Calculated properties

We ran r²SCAN with HSE06 band edges on P in an interstitial position in ordered Sc0.125Al0.875N (Cm) (ordered alloy) (remark: a lower state may be missing; the host's gap may be too narrow) and found that its transition level above valence band (0/-1) is 3.66 eV and its transition level below conduction band (0/-1) is 1.69 eV.

We ran HSE06 hybrid DFT on an As dopant on an O site in monoclinic hafnium oxide (P2_1/c) (Wyckoff 4e, first shell of 3 Hf + 1 O, mean neighbour distance 2.19 Å, atoms exchanged with the pure elements) (remark: not checked against measurements) and found that its formation energy with Fermi level in mid gap is 8.48 eV, its most stable charge with Fermi level in mid gap is 1 e, its formation energy with Fermi level at valence band top (charge +3) is 0.28 eV, its formation energy with Fermi level at valence band top (charge +2) is 2.95 eV, its formation energy with Fermi level at valence band top (charge +1) is 5.64 eV and its formation energy with Fermi level at valence band top (charge -1) is 12.71 eV.

We ran B2GP-PLYP-D3(BJ)//ωB97X-D3(BJ) on the process e⁻ + RuF2(OH) → RuF2 + OH⁻ (dissociative attachment, gas phase) (remark: not checked against measurements) and found that its thermochemical threshold energy at 0 K is 0.66 eV.

We ran r2SCAN meta-GGA on an O atom (bonded to 1 Ga and 2 Zn; 3.39 Å from the defect) at interstitial H (charge -1; as a hydroxyl; nearest metals In at 2.5 Å, Ga at 2.5 Å, Ga at 2.6 Å, Zn at 2.6 Å and In at 3.1 Å) in amorphous InGaZnO4 with a low mass density of 5.53 g cm⁻³ (remark: not checked against measurements; a learned potential made the glass; metals trap two of the electrons, and in HSE06 such forms are almost never as stable as charge +1; includes a lasting rearrangement of the glass; without the cell's charged background, about 0.2 eV higher per unit of positive charge; with the core hole its sign may differ) and found that its initial-state O 1s binding-energy shift (relative to its element's mean in the defect-free film) is -0.20 eV and its initial-state O 1s binding-energy shift (relative to the same atom without the defect) is -0.08 eV.

We ran scalar-relativistic LDA on the Kr–Os pair (neutral atoms, isolated) (lowest electronic state found, relative to the separated-atom limit) (remark: not checked against measurements; lacks spin-orbit coupling, which matters here) and found that its interaction energy (1.1 Å apart) is 139.1 eV, its interaction energy (1.2 Å apart) is 88.34 eV, its interaction energy (1.3 Å apart) is 56.52 eV, its interaction energy (1.4 Å apart) is 36.25 eV, its interaction energy (1.5 Å apart) is 23.23 eV and its interaction energy (1.6 Å apart) is 14.85 eV.

We ran ωB97M-V//ωB97X-D3(BJ) on the gas-phase dissociation HfCp2Me2 → HfCpMe2 + Cp (remark: not checked against measurements) and found that its bond dissociation energy at 0 K is 4.53 eV.

We ran LAK on r²SCAN geometries on InAs (F-43m) with 6.25% of the In atoms replaced by Mg (1.1×10²¹ cm⁻³) (periodic dopant array, charge state q = 0, cell fixed to the undoped r2SCAN+rVV10 lattice, no SOC) (remark: not checked against measurements) and found that its Fermi level below the valence band edge (undoped host with as many holes in rigid bands) is 0.273 eV and its density of states at the Fermi level (undoped host with as many holes in rigid bands) is 6.5e+21 per eV per cm³.

When the reaction SnCl4 → SnCl3* + Cl* (opening one of the surface's Si-Si bonds) on Si(100)-(2×1):H with one H per dimer atom (surface cell area 1.18 nm², p = 10 Pa) is calculated with transition-state theory on ωB97M-V//r²SCAN+rVV10 (remark: r2SCAN+rVV10 missed its lab check on sticking probabilities; other bonds change too; with estimated vibrations), the log10 of the rate constant of the reaction from the adsorbed state in s⁻¹ (250 °C) is -1.7.